Simulation summary

Q: What does r2SCAN give for monoclinic Au5Cu7 [C2/m, monoclinic]?
A: The a is 11.55 Å, the b lattice parameter is 3.775 Å and the c lattice constant is 8.639 Å.

Task: estimate the HSE06 result for a (10-11) film of Sr4In2Ga (thickness t ≈ 14 Å (ordered-cell indices)).
Answer: computed energy gap 0.0 eV